First-principles data

According to GGA-PBEsol, Au_V (12-fold site) in tetragonal V5Se4 (I4/m) (1 in every 15 substituted) has a DOS near E_F (about ±0.4 eV) of 0.786 states/eV per atom.

According to GGA-PBEsol, tetragonal LuPt5P (P4/mmm) has a DOS near E_F (about ±0.4 eV) of 0.241 states/eV per atom.